- tetragonal Ni3CuAl2 (P4/mmm, No. 123), (1 1 0) surface, 4.1 Å film: LDA E_vac − E_F 4.93 eV
- hexagonal V2WB6 (P6/mmm, No. 191), (10-10) surface, 4.5 Å film: PBEsol E_vac − E_F 5.51 eV
- D03 Ta3W, (1 1 0) surface, 9.2 Å film: MGGAC E_vac − E_F 4.96 eV
- MnNiCu2 (I-4m2), (100) surface, 3.6 Å film: HSE06 E_vac − E_F 4.15 eV